{"compound": "monoclinic ZrO2", "space_group": "P21/c", "system": "(010) surface, 10.5 Å film", "method": "PBE", "ionization energy [eV]": 3.65}
{"compound": "(100) Ga3PSb2 surface", "space_group": "I-4m2", "system": "8.5 Å film", "method": "PBE", "ionization energy [eV]": 4.54}
{"compound": "(110) ordered Ge0.5Si0.5O2 surface", "space_group": "I41md", "system": "4.3 Å film", "method": "PBE", "ionization energy [eV]": 8.65}
{"compound": "(0001) A-type lutetium oxide surface", "space_group": "P-3m1", "system": "11.5 Å film", "method": "PBE", "ionization energy [eV]": 6.62}
{"compound": "galena (lead sulfide)", "space_group": "Fm-3m", "system": "(001) surface, 8.9 Å film", "measured": "PbS (Fm-3m): ionisation energy 5 eV (photoemission threshold)", "method": "HSE06@PBE", "ionization energy [eV]": 4.82}
{"compound": "(11-20) ordered Ga0.5Al0.5P surface", "space_group": "R3m", "system": "3.9 Å film", "method": "PBE", "ionization energy [eV]": 5.86}
{"compound": "ZrPI", "space_group": "P3m1", "system": "atomically thin sheet, 2 layers", "method": "r2SCAN+rVV10", "remark": "doubtful", "ionization energy [eV]": 6.85}
{"compound": "(110) PbSnO2 surface", "space_group": "Imma", "system": "5.9 Å film", "method": "PBE", "ionization energy [eV]": 4.43}
{"compound": "(100) ordered Si0.5Sn0.5 surface", "space_group": "Pmma", "system": "16.6 Å film, hydrogen-capped", "method": "HSE06", "ionization energy [eV]": 4.75}
{"compound": "(100) ordered Zr0.5Ti0.5O2 surface", "space_group": "Pmma", "system": "3.9 Å film", "method": "PBEsol", "ionization energy [eV]": 7.13}
{"compound": "lanthanum yttrium oxide", "system": "(010) slab, about 8 Å thick (on the ordered crystal's own axes), with Sc for the outermost La", "method": "WC", "ionization energy [eV]": 4.74}
{"compound": "(11-20) α-germanium telluride surface", "space_group": "R3m", "system": "10.4 Å film", "method": "revPBE+SOC", "ionization energy [eV]": 4.51}
{"compound": "(10-11) titanium dioxide surface", "space_group": "P6222", "system": "7.8 Å film", "measured": "TiO2 (phase not stated): ionisation energy 7.3 eV", "method": "HSEsol", "ionization energy [eV]": 9.03}
{"compound": "CdSn5O6", "space_group": "Pmm2", "system": "atomically thin sheet, 1 layer", "method": "r²SCAN", "remark": "doubtful", "ionization energy [eV]": 5.01}
{"compound": "α-Sn", "space_group": "Fd-3m", "system": "(001) surface, 6.5 Å film, hydrogen-capped", "method": "PBEsol+D3", "ionization energy [eV]": 5.04}
{"compound": "(001) cadmium antimonide surface", "space_group": "Pbca", "system": "8.5 Å film", "method": "revPBE", "ionization energy [eV]": 4.34}
{"compound": "(100) Ga2AlP3 surface", "space_group": "I-4m2", "system": "5.8 Å film", "method": "r²SCAN", "ionization energy [eV]": 5.76}
{"compound": "CdZnTe2", "space_group": "Pmn21", "system": "(100) surface, 4.5 Å film", "method": "BLYP+D3(BJ)", "ionization energy [eV]": 5.21}
{"compound": "I-copper tungsten sulfide", "system": "atomically thin sheet, 3 layers", "method": "PBE+D3(BJ)", "ionization energy [eV]": 5.69}
{"compound": "(110) B1 calcium telluride surface", "system": "4.5 Å film", "method": "PBE+D3(BJ)", "ionization energy [eV]": 4.82}
{"compound": "YAlN2", "space_group": "R-3m", "system": "(11-20) surface, 4.8 Å film", "method": "PBEsol", "ionization energy [eV]": 3.26}
{"compound": "(010) ordered Mg0.25Cd0.75O surface", "space_group": "Cm", "system": "5.3 Å film", "method": "LDA", "ionization energy [eV]": 6.03}
{"compound": "ecandrewsite (zinc metatitanate)", "system": "(0001) surface, 13.8 Å film", "method": "r²SCAN", "ionization energy [eV]": 6.59}
{"compound": "(11-20) In2AlP2As surface", "space_group": "P3m1", "system": "8.2 Å film", "method": "LDA", "ionization energy [eV]": 5.45}
{"compound": "chromium(III) oxychloride", "space_group": "Pmmn", "system": "atomically thin sheet, 2 layers", "method": "rev-vdW-DF2", "ionization energy [eV]": 5.80}
{"compound": "(001) ordered NaCl0.6Br0.4 surface", "space_group": "C2/m", "system": "12.8 Å film", "method": "PBEsol", "ionization energy [eV]": 6.58}
{"compound": "Al5InAs6", "space_group": "Cm", "system": "(010) surface, 12.2 Å film", "method": "PBE", "ionization energy [eV]": 5.26}
{"compound": "(010) In2AlP3 surface", "space_group": "Imm2", "system": "6.1 Å film", "method": "PBEsol", "ionization energy [eV]": 5.27}
{"compound": "(11-20) CsLuS2 surface", "space_group": "R-3m", "system": "5.9 Å film", "method": "HSE06@PBE", "ionization energy [eV]": 4.51}
{"compound": "low cristobalite (silica)", "system": "(100) surface, 7.6 Å film", "measured": "SiO2 (amorphous): ionisation energy 9.4 eV", "method": "HSE06", "ionization energy [eV]": 9.40}
{"compound": "(010) TaNbAsP surface", "space_group": "Imm2", "system": "3.4 Å film", "method": "PBE", "ionization energy [eV]": 4.85}
{"compound": "CdHgZnS3", "space_group": "P3m1", "system": "(11-20) surface, 6.1 Å film", "method": "PBE", "ionization energy [eV]": 5.86}